Simulation summary

When Ni2Cu2LuLa [P-3m1] is calculated with PBEsol, the density of states within about 0.2 eV of the Fermi level is 0.620 states/eV per atom.
When W7Mo2 [P-3m1] is calculated with PET-OMat-S (machine-learned potential), the formation energy is -0.01 eV/atom.
When MnFe2CoNi [Fmm2] (-1% uniaxial strain along [010]) is calculated with PBEsol, the longest distance from Fe to its first shell of neighbours is 2.431 Å and the mean transverse strain is 0.388 %.
We ran SevenNet-0 (machine-learned potential) on LiAlSe2 [R3m] and found that its lowest optical phonon at the zone centre (negative if imaginary) is 66.91 cm⁻¹.
We ran AM05 on Bi2CuAgBa [P4/nmm] and found that its volume is 26.4 Å³/atom.
When NiCo5Rh4 [P-6m2] is calculated with LDA, the density of states within about 0.2 eV of the Fermi level is 1.864 states/eV per atom, the spin polarisation near the Fermi level is -2.81 % and the largest spin moment on one atom is 1.720 μB.
We ran r2SCAN+rVV10 on Hf2TaS3Se3 [Cm] and found that its mean distance from the Hf site to its 6 nearest neighbours is 2.594 Å.
We ran r2SCAN on InBiO2 [C2/c] and found that its density is 8.838 g/cm³, its mean distance to the nearest neighbour is 2.216 Å, its lattice constant a is 14.35 Å, its lattice constant b is 3.231 Å, its lattice constant c is 6.060 Å and its β of the conventional cell is 107.9 °.
We ran MVS on Ti4N5 [I4/m] (+5.4% shear, axes [110] and [001]) and found that its reflectance at 589 nm is 38.80 %, its refractive index at 589 nm is 3.589, its extinction coefficient at 589 nm is 1.550, its refractive index at 193 nm is 2.163 and its extinction coefficient at 193 nm is 1.924.
When InFe5 [Cmmm] is calculated with MACE-MPA-0 (machine-learned potential), the bulk modulus is 151 GPa.
We ran HSE06 on ordered AlP0.5As0.5 [R3m] and found that its density is 3.069 g/cm³ and its mean distance to the nearest neighbour is 2.392 Å.
When RbKSe2O8F2 [P1] (-2% isotropic strain within the (010) plane) is calculated with HSEsol, the calculated smallest direct gap is 5.200 eV.
We ran rev-vdW-DF2 on AlGa2AsP2 [C2221] and found that its volume is 21.7 Å³/atom.
When Sc2MgO4 [Cmce] is calculated with mBEEF, the electron effective mass is 1.26 m_e.
We ran MACE-MPA-0 (machine-learned potential) on Pb5SnZnSe7 [R3m] and found that its lowest optical phonon at the zone centre (negative if imaginary) is -30.90 cm⁻¹.
We ran WC on ScLi3As2 [P-3m1] and found that its density of states within about 0.2 eV of the Fermi level is 0.060 states/eV per atom.
We ran LAK on VTiGe2 [Pmm2] (-1.5% isotropic strain within the (100) plane) and found that its calculated band gap is 0.00 eV.
We ran HSE06 on CoMn4Ta5 [P4/mmm] and found that its density of states within about 0.2 eV of the Fermi level is 0.210 states/eV per atom, its spin polarisation near the Fermi level is 22.58 % and its largest spin moment on one atom is 1.874 μB.
We ran HSE06 on MgHg5Te6 [P3m1] and found that its calculated band gap is 0.25 eV.
When NaC [Immm] is calculated with PBEsol, the formation energy is 0.29 eV/atom. Experiment gives Na2C2 (I41/acd) a formation enthalpy of 4.1 kcal/mol.
When Sn2Pd2Nd [I4/mmm] (at the lattice parameters of NdPd2Ge2) is calculated with HSE06 (remark: doubtful: the cell isn't fully relaxed), the density of states within about 0.2 eV of the Fermi level is 0.356 states/eV per atom, the spin polarisation near the Fermi level is -2.27 % and the largest spin moment on one atom is 3.059 μB.
We ran rev-vdW-DF2 on ordered Si3.5Ge0.5C3 [R3m] (P = 1 GPa) (remark: doubtful: the cell's symmetry or starting geometry may have kept it from a lower structure) and found that its density of states within about 0.4 eV of the Fermi level is 0.131 states/eV per atom.
We ran r2SCAN on La2NiSn [Pnma] and found that its volume is 28.1 Å³/atom.
When Li6UO6 [R-3m] (+2% biaxial strain in the (0001) plane) is calculated with PBEsol, the static dielectric constant is 7.2.
When K2N2F [C2/m] is calculated with PBEsol, the reflectance at 589 nm is 0.445 %, the refractive index at 589 nm is 1.036, the extinction coefficient at 589 nm is 0.131, the refractive index at 193 nm is 1.623 and the extinction coefficient at 193 nm is 0.119.
We ran PET-OMAD-S (machine-learned potential) on Ga2Pt4ZrMg [Amm2] and found that its volume is 16.2 Å³/atom.
When Ir2LaAsSi [I4mm] is calculated with PET-OMat-S (machine-learned potential), the shear modulus (Hill average) is 74.96 GPa, the Young's modulus (Hill average) is 189.0 GPa, the elastic constant C11 is 248.0 GPa, the elastic constant C12 is 102.5 GPa, the elastic constant C13 is 79.84 GPa and the elastic constant C33 is 183.6 GPa.
When Ga2FeMgCa [P4/mmm] is calculated with PBEsol+DMFT (remark: not the ground state), the calculated band gap is 0.00 eV.
We ran MVS on InRuCaBaO6 [F-43m] (remark: not the ground state) and found that its magnetic moment is 0.30 μB/atom.
When CO2 phase III is calculated with r2SCAN+D4, the calculated band gap is 7.21 eV.
When GaNiTa [Cmcm] (-2% isotropic strain within the (010) plane) is calculated with EV93, the density of states within about 0.2 eV of the Fermi level is 0.448 states/eV per atom.
We ran HSE06 on NiBeMg5S8 [Immm] and found that its formation energy is -1.14 eV/atom.